r²SCAN on HSE06 geometries run on α-alumina, (Ge(Al)–Ca(Al)) defect complex, charge +2, spin 1, about C1 symmetry, nucleus: O with 3 Al at 1.86 to 1.94 Å, 1 O at 2.13 Å and 1 Ca at 2.15 Å, 5.82 Å from the atom with the most spin finished: oxygen-17 quadrupole coupling constant (QCC) = -6.12 MHz, Voronoi spin population of the atom = 0.410 electrons
r²SCAN on HSE06 geometries run on baddeleyite-type hafnium oxide, Os(Hf), charge +1, spin 3/2, about C1 symmetry, nucleus: O with 1 Os at 1.89 Å and 2 Hf at 2.11 to 2.20 Å, 1.89 Å from the atom with the most spin finished: oxygen-17 quadrupole coupling constant (QCC) = -4.22 MHz, Voronoi spin population of the atom = 0.201 electrons
r²SCAN on HSE06 geometries run on monoclinic zirconia, (N(O)–Ga(Zr)) defect complex, charge +1, spin 1/2, on the O site with 3 Zr at a mean 2.09 Å, about C1 symmetry, nucleus: O with 1 N at 1.38 Å and 3 Zr at 2.18 to 2.38 Å, 1.38 Å from the atom with the most spin (remark: this charge is never the stable one) finished: oxygen-17 quadrupole coupling constant (QCC) = -10.9 MHz, Voronoi spin population of the atom = 0.146 electrons